Relaxed structures from a DFT study of the Zn vacancy at the perfect basal screw dislocation in ZnO (P63mc)

They can include metastable forms and reference structures, such as a clean host or a free molecule. Learned potentials proposed many of the starting structures, and made any amorphous part.

The defect in the dipole's cell (O288Zn287, charge -1, net moment 1 μB), relaxed in r2SCAN:
575
Lattice="16.8602 -15.5683 1.6174 16.7856 15.5684 -1.618 0 0 12.941" pbc="T T T"
O 23.553 7.505 -0.73
Zn 10.477 8.081 -0.649
O 12.343 7.464 -0.464
Zn 21.706 8.106 -0.486
O 21.706 10.091 -0.474
Zn 12.341 10.687 -0.48
O 21.708 4.917 -0.378
Zn 12.356 5.49 -0.392
O 17.953 7.492 -0.385
Zn 16.086 8.106 -0.379
O 16.086 10.082 -0.388
Zn 17.955 10.704 -0.383
O 16.101 4.887 -0.295
Zn 17.969 5.516 -0.289
O 17.949 12.68 -0.309
Zn 16.078 13.3 -0.303
O 12.338 2.269 -0.178
O 17.963 2.302 -0.113
Zn 16.1 2.915 -0.114
Zn 21.795 2.952 -0.142
O 16.158 -0.294 0.143
O 21.851 -0.233 0.25
Zn 12.389 0.307 0.199
Zn 18.03 0.336 0.152
O 26.454 2.191 0.156
O 3.928 2.277 0.204
Zn 30.083 2.906 0.167
O 18.018 -2.881 0.32
Zn 16.15 -2.267 0.305
O 12.397 -2.905 0.381
Zn 21.793 -2.2 0.434
O 10.544 -0.315 0.412
Zn 23.721 0.586 0.485
Zn 7.711 2.846 0.459
Zn 26.357 5.454 0.542
O 23.621 -2.899 0.645
Zn 10.534 -2.285 0.578
O 7.713 4.824 0.59
O 10.54 -5.492 0.656
Zn 23.621 -4.864 0.669
O 27.342 -5.513 0.946
Zn 24.512 8.007 0.927
Zn 6.797 -4.889 0.964
O 6.786 -2.897 1.004
Zn 27.333 -2.272 1.047
O 24.536 5.106 0.974
Zn 9.547 5.459 1.009
O 9.543 7.436 0.97
O 20.757 7.497 1.131
O 13.284 10.066 1.136
Zn 20.767 10.694 1.148
O 29.198 -2.913 1.231
Zn 4.925 -2.289 1.218
O 27.339 -0.323 1.222
O 13.298 4.869 1.225
Zn 20.776 5.518 1.245
O 15.15 7.479 1.238
Zn 13.281 8.093 1.153
Zn 18.894 8.109 1.235
O 18.893 10.087 1.234
Zn 15.145 10.703 1.23
Zn 6.781 0.333 1.287
O 9.486 2.23 1.257
O 18.902 4.904 1.33
Zn 15.162 5.505 1.322
O 15.14 12.677 1.312
Zn 18.893 13.295 1.31
O 4.935 -0.31 1.426
Zn 29.16 0.343 1.411
O 20.757 2.313 1.429
Zn 13.287 2.901 1.44
O 32.947 -0.296 1.476
Zn 1.169 0.322 1.486
O 15.152 2.288 1.501
Zn 18.907 2.929 1.504
O 15.177 -13.276 1.731
Zn 18.929 -12.657 1.744
O 13.344 -0.309 1.819
O 18.975 -0.284 1.767
Zn 15.207 0.319 1.756
Zn 20.859 0.362 1.844
O 29.085 2.301 1.76
Zn 4.876 2.903 1.824
Zn 27.117 2.882 1.838
O 18.948 -10.684 1.91
Zn 15.204 -10.063 1.905
O 15.208 -2.895 1.922
Zn 18.968 -2.256 1.934
O 13.344 -10.689 1.987
Zn 20.814 -10.066 2.001
O 15.208 -8.086 1.99
Zn 18.95 -7.465 2.005
O 18.953 -5.492 2.006
Zn 15.21 -4.871 2.002
O 20.82 -2.906 2.016
Zn 13.338 -2.282 1.995
Zn 9.551 0.315 2.018
O 20.814 -8.094 2.108
Zn 13.334 -7.476 2.074
O 13.346 -5.498 2.091
Zn 20.825 -4.875 2.089
O 24.598 -0.287 2.07
O 6.707 2.235 2.051
O 9.61 -8.094 2.231
O 9.575 -2.911 2.196
O 27.307 4.837 2.176
Zn 6.762 5.461 2.212
Zn 24.549 -7.495 2.303
O 24.552 -5.521 2.288
Zn 9.578 -4.9 2.276
Zn 24.558 -2.243 2.254
O 7.734 -5.537 2.572
Zn 26.403 -4.879 2.569
Zn 7.743 -2.274 2.628
O 10.504 4.84 2.627
Zn 23.583 5.418 2.584
O 23.551 7.459 2.561
Zn 10.48 8.075 2.586
O 26.39 -2.912 2.662
O 3.974 -2.893 2.833
Zn 30.128 -2.263 2.845
Zn 26.333 0.358 2.837
Zn 12.357 5.488 2.844
O 12.346 7.461 2.771
Zn 21.712 8.091 2.755
O 16.086 10.082 2.846
O 21.709 10.079 2.763
Zn 12.341 10.694 2.753
O 7.793 -0.296 2.861
Zn 10.483 2.879 2.875
O 16.096 4.886 2.94
O 21.699 4.89 2.867
Zn 17.964 5.517 2.947
O 17.953 7.493 2.852
Zn 16.085 8.107 2.856
Zn 17.955 10.703 2.853
O 17.95 12.68 2.926
Zn 16.08 13.3 2.928
O 30.135 -0.294 3.017
O 2.119 -0.299 3.099
Zn 3.986 0.322 3.052
Zn 31.994 0.328 3.093
O 23.339 2.073 3.055
O 12.339 2.268 3.057
O 17.955 2.298 3.12
Zn 16.092 2.913 3.12
Zn 21.662 2.918 3.091
Zn 16.117 -12.655 3.347
O 17.986 -13.279 3.36
O 16.149 -0.299 3.376
Zn 12.389 0.306 3.433
Zn 18.023 0.329 3.379
O 3.928 2.276 3.438
Zn 30.053 2.91 3.36
O 16.143 -10.683 3.523
Zn 18.008 -10.062 3.527
O 18.018 -2.891 3.549
Zn 16.15 -2.272 3.537
O 21.691 -0.375 3.48
O 21.753 -10.693 3.618
Zn 12.364 -10.091 3.596
O 18.011 -8.088 3.622
Zn 16.142 -7.466 3.609
O 16.15 -5.49 3.62
Zn 18.019 -4.865 3.622
O 12.397 -2.909 3.614
O 10.544 -0.317 3.644
O 26.296 2.257 3.563
O 12.393 -8.106 3.684
Zn 21.758 -7.478 3.724
O 21.755 -5.501 3.719
Zn 12.395 -4.886 3.704
Zn 21.735 -2.322 3.661
Zn 23.551 0.274 3.687
Zn 7.713 2.848 3.694
Zn 10.534 -2.286 3.805
O 7.714 4.825 3.825
Zn 26.349 5.454 3.785
O 23.612 -8.129 3.925
Zn 10.521 -7.491 3.86
O 10.536 -5.505 3.9
Zn 23.621 -4.873 3.904
O 23.61 -2.902 3.879
O 27.346 -5.519 4.182
Zn 6.797 -4.894 4.182
O 6.787 -2.902 4.237
O 24.522 4.836 4.244
Zn 9.548 5.459 4.245
O 9.543 7.437 4.206
Zn 24.509 8.069 4.157
Zn 27.335 -2.258 4.274
Zn 24.497 2.855 4.328
O 27.343 -0.299 4.442
O 20.756 7.49 4.373
Zn 13.281 8.095 4.388
O 13.284 10.068 4.369
Zn 20.769 10.691 4.381
O 29.199 -2.904 4.462
Zn 4.927 -2.29 4.453
Zn 6.782 0.334 4.519
O 9.488 2.23 4.492
O 13.298 4.868 4.462
Zn 20.77 5.513 4.483
O 15.15 7.48 4.474
Zn 18.894 8.107 4.472
O 18.895 10.086 4.469
Zn 15.147 10.7 4.466
O 15.146 12.674 4.546
Zn 18.895 13.293 4.544
Zn 29.183 0.325 4.643
O 18.894 4.901 4.567
Zn 15.161 5.505 4.559
O 4.937 -0.311 4.66
O 32.949 -0.294 4.704
Zn 1.172 0.323 4.718
O 15.153 2.287 4.741
O 20.693 2.283 4.724
Zn 13.287 2.9 4.677
Zn 18.862 2.929 4.757
O 15.154 -13.271 4.954
Zn 18.93 -12.656 4.975
O 18.926 -0.303 5.014
Zn 15.206 0.317 4.992
O 29.152 2.286 5.005
O 18.948 -10.683 5.144
Zn 15.19 -10.066 5.134
O 13.341 -0.31 5.055
Zn 20.798 0.335 5.073
Zn 4.877 2.906 5.056
O 13.329 -10.689 5.216
Zn 20.814 -10.064 5.235
O 15.204 -8.088 5.225
Zn 18.947 -7.469 5.24
O 18.946 -5.495 5.244
Zn 15.207 -4.873 5.235
O 15.208 -2.897 5.157
Zn 13.337 -2.282 5.228
Zn 18.947 -2.271 5.175
Zn 27.285 2.902 5.156
O 20.814 -8.091 5.345
Zn 13.33 -7.478 5.296
O 13.343 -5.5 5.323
Zn 20.818 -4.888 5.343
O 20.802 -2.917 5.296
O 24.602 -0.322 5.313
Zn 9.553 0.314 5.252
O 6.707 2.236 5.285
O 9.577 -2.9 5.43
O 27.321 4.868 5.418
Zn 6.763 5.463 5.447
O 9.582 -8.123 5.477
Zn 24.55 -7.492 5.541
O 24.553 -5.515 5.527
Zn 9.585 -4.882 5.509
Zn 24.562 -2.279 5.499
O 7.735 -5.507 5.81
Zn 26.409 -4.882 5.802
O 23.57 7.451 5.781
Zn 10.479 8.076 5.823
O 26.403 -2.913 5.891
Zn 7.742 -2.27 5.858
O 10.504 4.841 5.863
Zn 23.583 5.46 5.858
O 12.346 7.462 6.006
Zn 21.718 8.091 5.986
O 21.714 10.076 5.997
Zn 12.343 10.689 5.99
O 3.976 -2.896 6.068
Zn 30.135 -2.272 6.081
O 7.794 -0.293 6.095
Zn 26.359 0.345 6.068
O 23.535 2.249 6.118
Zn 10.484 2.88 6.112
O 21.711 4.887 6.096
Zn 12.357 5.489 6.08
O 17.954 7.492 6.09
Zn 16.086 8.105 6.093
O 16.088 10.081 6.082
Zn 17.957 10.701 6.088
O 16.096 4.887 6.178
Zn 17.964 5.517 6.188
O 17.955 12.678 6.161
Zn 16.084 13.296 6.165
O 2.121 -0.3 6.33
O 30.149 -0.302 6.251
Zn 3.988 0.325 6.284
Zn 32.008 0.323 6.328
O 12.341 2.271 6.295
Zn 21.712 2.905 6.292
O 17.942 2.296 6.384
Zn 16.082 2.916 6.365
O 17.984 -13.278 6.588
Zn 16.114 -12.654 6.563
O 16.136 -0.3 6.619
Zn 18.005 0.329 6.63
Zn 30.11 2.919 6.603
O 16.141 -10.682 6.75
O 21.75 -0.301 6.702
Zn 12.392 0.308 6.67
O 3.929 2.277 6.669
Zn 12.387 -10.068 6.832
Zn 18.006 -10.06 6.76
Zn 16.142 -7.464 6.84
O 12.398 -2.908 6.849
O 18.009 -2.891 6.8
Zn 16.141 -2.272 6.776
O 26.326 2.258 6.8
O 21.754 -10.691 6.852
O 12.394 -8.09 6.919
O 18.011 -8.085 6.861
O 16.147 -5.488 6.856
Zn 12.397 -4.884 6.937
Zn 18.016 -4.865 6.862
Zn 21.755 -2.269 6.896
O 10.545 -0.311 6.88
Zn 23.597 0.369 6.867
Zn 7.711 2.85 6.93
Zn 21.759 -7.479 6.964
O 21.758 -5.504 6.963
Zn 10.537 -2.278 7.041
Zn 26.373 5.483 7.038
Zn 10.522 -7.485 7.088
O 10.535 -5.502 7.13
Zn 23.62 -4.87 7.147
O 23.609 -2.898 7.125
O 7.713 4.826 7.061
O 23.614 -8.128 7.161
O 27.346 -5.518 7.42
Zn 6.793 -4.871 7.421
O 9.542 7.438 7.443
Zn 24.517 8.086 7.39
O 6.785 -2.886 7.472
Zn 27.344 -2.264 7.509
O 24.547 4.859 7.486
Zn 9.547 5.461 7.481
O 20.764 7.489 7.603
Zn 13.281 8.093 7.624
O 13.285 10.066 7.606
Zn 20.77 10.693 7.614
O 29.206 -2.909 7.699
Zn 4.922 -2.283 7.688
O 27.36 -0.303 7.668
O 9.486 2.233 7.728
Zn 24.56 2.879 7.659
O 13.298 4.87 7.698
Zn 20.778 5.511 7.712
O 15.15 7.479 7.71
Zn 18.901 8.106 7.707
O 18.898 10.085 7.705
Zn 15.148 10.698 7.701
Zn 6.781 0.336 7.754
O 18.906 4.897 7.801
Zn 15.162 5.505 7.797
O 15.15 12.672 7.782
Zn 18.894 13.294 7.782
O 4.935 -0.306 7.896
O 32.959 -0.299 7.939
Zn 29.201 0.323 7.876
O 20.764 2.299 7.938
Zn 13.286 2.902 7.917
Zn 1.18 0.321 7.953
O 15.152 2.288 7.987
Zn 18.91 2.922 7.984
O 15.193 -13.276 8.19
Zn 18.932 -12.654 8.202
O 18.956 -0.29 8.247
Zn 15.204 0.319 8.238
O 29.187 2.286 8.23
O 13.341 -0.308 8.294
Zn 20.826 0.348 8.318
Zn 4.873 2.904 8.291
O 13.345 -10.681 8.447
O 18.949 -10.681 8.376
Zn 15.207 -10.057 8.369
O 15.208 -2.892 8.399
Zn 18.955 -2.262 8.411
Zn 27.334 2.918 8.388
Zn 20.815 -10.062 8.471
O 15.209 -8.082 8.461
Zn 13.338 -7.466 8.53
Zn 18.952 -7.458 8.475
O 18.956 -5.483 8.481
Zn 15.212 -4.867 8.473
O 20.818 -2.886 8.527
Zn 13.336 -2.28 8.465
O 24.602 -0.272 8.524
Zn 9.553 0.319 8.488
O 6.704 2.237 8.519
O 20.815 -8.089 8.583
O 13.346 -5.49 8.558
Zn 20.826 -4.861 8.579
O 9.587 -8.102 8.712
Zn 9.589 -4.875 8.742
O 9.577 -2.894 8.664
Zn 24.562 -2.238 8.731
O 27.347 4.881 8.652
Zn 6.76 5.464 8.682
Zn 24.549 -7.489 8.779
O 24.553 -5.513 8.765
O 7.735 -5.496 9.04
Zn 26.405 -4.874 9.037
O 23.572 7.471 9.004
O 26.396 -2.904 9.118
Zn 7.744 -2.262 9.095
O 10.503 4.842 9.098
Zn 23.589 5.485 9.097
Zn 10.477 8.082 9.059
O 12.343 7.464 9.241
Zn 21.717 8.098 9.222
O 21.714 10.082 9.231
Zn 12.344 10.688 9.226
O 3.975 -2.894 9.302
Zn 30.138 -2.275 9.319
O 7.794 -0.287 9.33
Zn 26.373 0.355 9.289
O 23.563 2.276 9.317
Zn 10.481 2.881 9.349
O 21.719 4.902 9.331
Zn 12.355 5.491 9.315
O 17.954 7.489 9.321
Zn 16.087 8.105 9.327
O 16.088 10.081 9.319
Zn 17.956 10.703 9.322
O 16.103 4.884 9.412
Zn 17.97 5.514 9.418
O 17.951 12.679 9.397
Zn 16.079 13.298 9.404
O 30.162 -0.306 9.484
Zn 3.985 0.327 9.522
O 12.337 2.271 9.531
Zn 21.736 2.925 9.542
O 2.119 -0.3 9.572
Zn 32.019 0.323 9.561
O 17.976 2.301 9.612
Zn 16.109 2.912 9.599
O 18.005 -13.28 9.822
Zn 16.142 -12.649 9.799
Zn 30.148 2.928 9.829
O 16.159 -0.293 9.854
O 21.776 -0.274 9.942
Zn 12.39 0.31 9.907
Zn 18.031 0.333 9.87
O 3.928 2.279 9.908
O 16.152 -10.678 9.984
Zn 18.018 -10.053 9.995
O 18.021 -2.879 10.038
Zn 16.15 -2.267 10.013
O 26.339 2.273 9.988
O 21.752 -10.693 10.086
Zn 12.411 -10.053 10.068
O 18.017 -8.079 10.095
Zn 16.149 -7.457 10.075
O 16.156 -5.481 10.091
Zn 18.024 -4.855 10.1
O 12.397 -2.902 10.086
Zn 21.767 -2.245 10.136
O 10.544 -0.31 10.116
Zn 23.628 0.389 10.128
O 12.403 -8.078 10.152
Zn 21.759 -7.464 10.199
O 21.762 -5.488 10.197
Zn 12.402 -4.878 10.174
Zn 7.709 2.848 10.164
Zn 10.533 -7.471 10.326
Zn 10.536 -2.276 10.278
O 7.712 4.824 10.294
Zn 26.384 5.495 10.272
O 23.61 -8.127 10.395
O 10.539 -5.49 10.362
Zn 23.625 -4.849 10.382
O 23.621 -2.876 10.357
Zn 24.521 8.102 10.619
O 27.344 -5.511 10.654
Zn 6.792 -4.863 10.657
O 6.785 -2.88 10.706
Zn 27.342 -2.272 10.741
O 24.557 4.873 10.704
Zn 9.546 5.461 10.715
O 9.541 7.438 10.676
O 20.755 7.498 10.832
O 13.285 10.065 10.842
Zn 20.768 10.697 10.848
O 29.207 -2.91 10.935
Zn 4.921 -2.28 10.922
O 27.375 -0.314 10.876
Zn 24.602 2.896 10.913
O 13.299 4.871 10.932
Zn 20.776 5.521 10.946
O 15.151 7.478 10.944
Zn 13.282 8.092 10.859
Zn 18.894 8.11 10.939
O 18.895 10.089 10.939
Zn 15.146 10.701 10.937
Zn 6.781 0.335 10.992
O 9.483 2.231 10.964
O 18.907 4.899 11.035
Zn 15.164 5.504 11.028
O 15.141 12.675 11.019
Zn 18.893 13.295 11.017
O 4.934 -0.304 11.132
Zn 29.209 0.323 11.105
Zn 13.289 2.902 11.148
O 32.95 -0.298 11.186
Zn 1.172 0.322 11.193
O 15.155 2.289 11.211
O 20.795 2.32 11.181
Zn 18.932 2.926 11.225
O 15.221 -13.277 11.421
Zn 18.929 -12.656 11.448
O 29.233 2.284 11.439
O 13.345 -0.307 11.527
O 18.992 -0.276 11.485
Zn 15.208 0.321 11.468
Zn 4.873 2.903 11.529
O 18.948 -10.683 11.614
Zn 15.224 -10.053 11.606
O 15.209 -2.89 11.631
Zn 18.971 -2.25 11.649
Zn 20.87 0.367 11.58
Zn 27.382 2.914 11.575
O 13.362 -10.674 11.68
Zn 20.814 -10.064 11.704
O 15.216 -8.078 11.694
Zn 18.954 -7.453 11.712
O 18.965 -5.477 11.716
Zn 15.215 -4.865 11.708
Zn 13.337 -2.28 11.702
Zn 9.551 0.315 11.726
O 20.814 -8.093 11.812
Zn 13.346 -7.462 11.768
O 13.349 -5.486 11.793
Zn 20.833 -4.841 11.816
O 20.836 -2.865 11.767
O 24.605 -0.257 11.774
O 6.705 2.237 11.756
O 9.591 -8.09 11.94
O 9.577 -2.889 11.899
O 27.361 4.883 11.873
Zn 6.761 5.459 11.917
Zn 24.549 -7.489 12.011
O 24.555 -5.515 11.994
Zn 9.594 -4.87 11.979
Zn 24.553 -2.204 11.981
O 7.739 -5.481 12.27
Zn 26.402 -4.865 12.272
Zn 7.741 -2.27 12.336
O 10.504 4.841 12.332
Zn 23.583 5.496 12.315
O 26.393 -2.896 12.357
O 3.974 -2.89 12.536
Zn 26.396 0.33 12.509
O 23.563 2.285 12.455
Zn 30.128 -2.269 12.56
O 7.792 -0.291 12.567
Zn 10.482 2.88 12.581
O 30.135 -0.3 12.737
O 2.118 -0.299 12.807
Zn 3.985 0.324 12.759
Zn 31.995 0.324 12.804
O 17.993 -13.28 13.066
Zn 16.125 -12.655 13.058
O 16.148 -10.682 13.229
Zn 18.013 -10.058 13.233
O 21.752 -10.693 13.322
Zn 12.422 -10.055 13.303
O 18.015 -8.083 13.326
Zn 16.146 -7.46 13.317
O 16.154 -5.484 13.327
Zn 18.023 -4.855 13.331
O 12.409 -8.079 13.384
Zn 21.76 -7.481 13.428
O 21.764 -5.509 13.421
Zn 12.402 -4.882 13.412
O 23.614 -8.132 13.628
Zn 10.535 -7.477 13.564
